Computed values

## ordered InSb0.5As0.5 (P-4m2, tetragonal)
r2SCAN+rVV10 results
theoretical density: 5.65 g cm⁻³
E_hull (compound itself excluded from the hull): 23 meV/atom
cohesive energy per atom: 3.05 eV atom⁻¹
DOS(EF): 0.00 per eV per atom

## Pd2PtAl6 (P3m1)
r²SCAN results
theoretical density: 6.17 g cm⁻³
E_hull (compound itself excluded from the hull): 74 meV/atom
cohesive energy per atom: 4.64 eV atom⁻¹
DOS(EF): 0.29 per eV per atom